When a 6-atom Mn cluster on bare Si(100), with buckled dimers (p(2×2)) (lowest form found, unreacted with the surface) is calculated with rev-vdW-DF2 (remark: the same calculation in r2SCAN+rVV10 missed its lab check; an atom lies within the surface; the intact adatom is only metastable; the flat form isn't level), the energy gain per atom on clustering of isolated adatoms (positive if clustering is favourable) is 0.38 eV.